## CdBeSeTe (#25)
PET-OMat-S+D3(BJ) (machine-learned potential) results
remark: without LO-TO splitting
top optical phonon: 474 cm-1